Calculated properties

## NiAs-type titanium monoselenide, Mo_Ti defect, on 1 of 18 sublattice sites
HISS results
remark: doubtful: the k-mesh, or the interpolation on it, may be too coarse
DOS within ~0.4 eV of EF: 0.410 states/eV per atom

## Na5PuO6 in C2/m, F_O defect (site 1 of 2), on 1 of 18 sublattice sites
GGA-PBEsol results
calculated largest gap near EF: 0.765 eV
calculated highest occupied to lowest unoccupied eigenvalue gap: 0.000 eV

## AgCdHgAlTe4 in I-4
HSE06 results
incompressibility: 42 GPa

## AuPSe4 in P-1, As_P defect, on 1 of 6 sublattice sites
PBE0 results
calculated largest gap near EF: 2.337 eV
calculated highest occupied to lowest unoccupied eigenvalue gap: 2.337 eV

## Se2F in P1, Cl_Se defect (site 4 of 4), doped with 12.5% chlorine
LDA results
remark: doubtful
net spin magnetisation per cell: 0.237 Bohr magnetons
max. atomic spin moment ms: 0.060 Bohr magnetons

## chalcopyrite copper gallium telluride (110) in I-42d, t_film = 8.5 Å
LDA results
remark: doubtful: it includes the strain energy of another functional's geometry
surface energy: 0.6 J/m²

## CsNaTlBi in R3m
HSE06 results
calculated largest gap near EF: 0.846 eV
calculated highest occupied to lowest unoccupied eigenvalue gap: 0.846 eV

## Zr4AuAg (101) in P4/mmm, t_film = 12.5 Å
GGA-PBEsol results
WF: 3.4 eV

## PdAu2Sn4 in C2/m, (110) surface, 7.8 Å film
GGA-PBEsol results
surface energy: 0.8 J/m²

## SrAgCuGe2 in I-4m2, Al_Ge defect, doped with 25% aluminum
AM05 results
DOS within ~0.4 eV of EF: 0.353 states/eV per atom

## Nb3V2C2N3 in P3m1
r²SCAN results
DOS within ~0.4 eV of EF: 0.505 states/eV per atom

## CoGa2 in P2_1/m
OFR2 results
DOS within ~0.4 eV of EF: 0.412 states/eV per atom